LAK on r2SCAN geometries run on amorphous Ga-Zn mixed oxide with a molar Ga-to-Zn ratio of 5:1, Ga atom (bonded to 4 O; 3.82 Å from the defect) at an O vacancy (charge +2; the missing O was bonded to 2 Ga and 1 Zn; nearest metals Ga at 2.0 Å, Ga at 2.1 Å, Zn at 2.5 Å, Ga at 3.6 Å and Zn at 3.7 Å) (remark: such values missed their lab check; a learned potential made the glass) finished: NQCC C_Q for Ga-71 = -28.9 MHz
LAK on r2SCAN geometries run on amorphous Ga2O3, Ga atom (bonded to 4 O; 2.67 Å from the defect) at an O vacancy (charge 0; the missing O was bonded to 2 Ga; nearest metals Ga at 1.4 Å, Ga at 1.6 Å, Ga at 2.7 Å, Ga at 3.6 Å and Ga at 3.6 Å) (remark: such values missed their lab check; a learned potential made the glass; the sign means little, as η is near 1) finished: NQCC C_Q for Ga-71 = -20.9 MHz
LAK on r2SCAN geometries run on amorphous InGaZnO4 quenched at 3 K/ps, Ga atom (bonded to 4 O at 1.81 to 1.88 Å) (the 3rd highest in coupling of 3 such), defect-free, quenched sample 6 (remark: such values missed their lab check; a learned potential made the glass) finished: NQCC C_Q for Ga-71 = -15.3 MHz
DFT-r2SCAN run on amorphous In-Ga mixed oxide with a molar In-to-Ga ratio of 1:5, Ga atom (bonded to 5 O; 3.92 Å from the defect) at interstitial H (charge +1; as a hydroxyl; nearest metals Ga at 2.3 Å, Ga at 2.5 Å, Ga at 2.5 Å, Ga at 2.7 Å and Ga at 3.2 Å) (remark: such values missed their lab check; a learned potential made the glass; the sign means little, as η is near 1) finished: NQCC C_Q for Ga-71 = -7.7 MHz, quadrupolar asymmetry parameter η_Q = 0.94
HSE06 on r2SCAN geometries run on a-In–Ga–Zn–O with cation ratio In:Ga:Zn = 1:3:2, Ga atom (bonded to 4 O; 3.10 Å from the defect) at an O vacancy (charge +2; the missing O was bonded to 2 Ga; nearest metals Ga at 1.6 Å, Ga at 2.7 Å, Zn at 2.8 Å, Ga at 3.1 Å and In at 3.5 Å) (remark: such values missed their lab check; a learned potential made the glass; includes a lasting rearrangement of the glass; the sign means little, as η is near 1) finished: NQCC C_Q for Ga-71 = -13.1 MHz
HSE06 on r2SCAN geometries run on amorphous In-Ga mixed oxide with a molar In-to-Ga ratio of 1:2, Ga atom (bonded to 5 O; 3.33 Å from the defect) at interstitial H (charge +1; as a hydroxyl; nearest metals Ga at 2.4 Å, Ga at 2.5 Å, In at 3.0 Å, Ga at 3.2 Å and Ga at 3.3 Å) (remark: such values missed their lab check; a learned potential made the glass; includes a lasting rearrangement of the glass) finished: NQCC C_Q for Ga-71 = 17.3 MHz
LAK on r2SCAN geometries run on a-In–Ga–Zn–O with cation ratio In:Ga:Zn = 1:4:1, Ga atom (bonded to 4 O; 2.62 Å from the defect) at an O vacancy (charge 0; the missing O was bonded to 1 In, 1 Ga and 1 Zn; nearest metals In at 2.3 Å, Zn at 2.3 Å, Ga at 2.6 Å, Ga at 2.6 Å and Zn at 3.2 Å) (remark: such values missed their lab check; a learned potential made the glass; it may ionize in a larger cell; includes a lasting rearrangement of the glass) finished: NQCC C_Q for Ga-71 = 25.6 MHz
LAK on r2SCAN geometries run on a-In–Ga–Zn–O with cation ratio In:Ga:Zn = 1:3:6, Ga atom (bonded to 5 O; 3.46 Å from the defect) at an O vacancy (charge 0; the missing O was bonded to 4 Zn; nearest metals Zn at 1.6 Å, Zn at 1.8 Å, Zn at 1.9 Å, Zn at 2.6 Å and Ga at 3.5 Å) (remark: such values missed their lab check; a learned potential made the glass) finished: NQCC C_Q for Ga-71 = -7.3 MHz
HSE06 on r2SCAN geometries run on a-In–Ga–Zn–O with cation ratio In:Ga:Zn = 10:1:1, Ga atom (bonded to 4 O and 1 H; to 4 O without the defect; 1.83 Å from the defect) at an O vacancy with one H 3.3 Å away (charge -1; as H on metal; the missing O was bonded to 2 Ga and 1 Zn; the metals nearest to the vacant site are Ga at 1.6 Å, In at 2.0 Å, Ga at 2.2 Å, Zn at 3.3 Å and In at 3.7 Å) (remark: such values missed their lab check; a learned potential made the glass; it may ionize in a larger cell; metals trap two of the electrons, and in HSE06 such forms are almost never as stable as charge +1; includes a lasting rearrangement of the glass) finished: NQCC C_Q for Ga-71 = -6.5 MHz
HSE06 on r2SCAN geometries run on a-In–Ga–Zn–O with cation ratio In:Ga:Zn = 5:1:6, Ga atom (bonded to 4 O; 3.66 Å from the defect) at an O vacancy (charge 0; the missing O was bonded to 2 In and 2 Zn; nearest metals In at 1.8 Å, In at 1.9 Å, Zn at 2.0 Å, Zn at 2.6 Å and Ga at 3.7 Å) (remark: such values missed their lab check; a learned potential made the glass) finished: NQCC C_Q for Ga-71 = -11.4 MHz
HSE06 on r2SCAN geometries run on amorphous Ga-Zn oxide (Ga:Zn = 1:1), Ga atom (bonded to 4 O; 3.85 Å from the defect) (the lower in coupling of 2 such) at an O vacancy (charge +2; the missing O was bonded to 1 Ga and 3 Zn; nearest metals Ga at 2.1 Å, Zn at 2.7 Å, Zn at 2.8 Å, Zn at 2.9 Å and Ga at 3.2 Å) (remark: such values missed their lab check; a learned potential made the glass; includes a lasting rearrangement of the glass) finished: NQCC C_Q for Ga-71 = -17.6 MHz
DFT-r2SCAN run on amorphous In-Ga-Zn oxide (In:Ga:Zn = 2:3:1), Ga atom (neighbours O at 1.80, 1.81, 1.89 and 1.90 Å; nearest metal Ga at 3.02 Å; 3.24 Å from the defect) at interstitial H (charge +1; as a hydroxyl; nearest metals Ga at 2.6 Å, In at 2.7 Å, In at 2.7 Å, Zn at 3.2 Å and Ga at 3.2 Å) (remark: such values missed their lab check; a learned potential made the glass; includes a lasting rearrangement of the glass) finished: NQCC C_Q for Ga-71 = 22.6 MHz, quadrupolar asymmetry parameter η_Q = 0.66